First-principles data

Formula	Space group	Functional	Remark	Near-Fermi-level density of states (DOS, window half-width ≈ 0.2 eV) [states/eV per atom]
Nb3Mo5	P4mm	DFT-r2SCAN	doubtful	0.509
Mg3Sc3Au2	P-62m	r²SCAN+rVV10	-	0.744